DFT results

| Compound | Symmetry | Functional | K_0 [GPa] |
|---|---|---|---|
| PbNb2O6 (lead metaniobate) | C2/m, monoclinic | PET-MAD-S 1.6 (machine-learned potential) | 87 |